crystal & space group & method & remark & result \\
\hline
Y4Rh & I41/amd & DFT-r2SCAN & - & heat of formation -0.38 eV atom⁻¹ \\
Au3Sn2Sb2 & C2/m & r²SCAN+rVV10 & - & unscreened free-electron (Drude) plasma energy 5.95 eV; minimum unscreened plasma energy over polarizations 4.81 eV; ħω of the lowest plasmon 12.75 eV; plasmonic quality factor −ε$_1$/ε$_2$ at 633 nm 0.56; total solar absorptance of an opaque surface 27 %; visible light transmission (VLT) through a 10 nm film 16 % \\
La6Cu5Au & Immm & DFT-r2SCAN & - & imaginary part of the interband dielectric function at 3 eV 8.6; imaginary part of the interband dielectric function at 5 eV 7.4 \\
FrBiTe2 & R-3m & r²SCAN+rVV10 & - & V$_{zz}$(Te) -6.08 ×10²¹ V/m²; Te quadrupolar asymmetry parameter η$_Q$ 0.00 \\
Rb2SrNpS4 & P2/m & r²SCAN+rVV10 & - & saturation magnetisation μ_0M_s 0.15 T \\
tetragonal Mg4 Pt5 Y1 & P4/mmm & DFT-r2SCAN & - & intensity reflection coefficient at 450 nm 57 %; intensity reflection coefficient at 550 nm 66 %; intensity reflection coefficient at 633 nm 71 %; intensity reflection coefficient at 650 nm 72 % \\
monoclinic C$_{10}$H$_6$ClNO & P2$_1$/c & r²SCAN+rVV10 & - & mean atoms-in-molecules (AIM) charge on C 0.22 e; mean atoms-in-molecules (AIM) charge on H 0.09 e; mean atoms-in-molecules (AIM) charge on O -1.18 e; mean atoms-in-molecules (AIM) charge on N -1.29 e; mean atoms-in-molecules (AIM) charge on Cl -0.25 e \\
Mg2ZnSi & Amm2 & DFT-r2SCAN & - & zinc 3d density of states at the Fermi energy per eV per zinc atom 0.007; silicon 3p density of states at the Fermi energy per eV per silicon atom 0.45 \\
Cs2K3NaI6 & C2/m & r²SCAN+rVV10 & - & heat of formation -1.65 eV atom⁻¹ \\
cubic Mg6 N1 P1 Sb2 & Fm-3m & DFT-r2SCAN & - & average Bader volume of Mg 6.3 Å3; average Bader volume of Sb 49.8 Å3; average Bader volume of P 34.2 Å3; average Bader volume of N 21.6 Å3 \\
ZnAl2Se4 & I-4 & DFT-r2SCAN & - & hole eff. mass (ab plane) 1.2 mₑ; c-axis hole effective mass 1.1 mₑ \\
tetragonal Er1 Sb1 Zr1 & I4/mmm & DFT-r2SCAN & metallic, and in good metals electrons carry most of the heat & bulk/shear modulus ratio 1.93; longitudinal sound velocity 4.09 km s⁻¹; transverse wave speed c$_T$ 2.26 km s⁻¹; average speed of sound 2.52 km s⁻¹; T$_D$ 257 K; κ$_L$,min 0.56 W/mK \\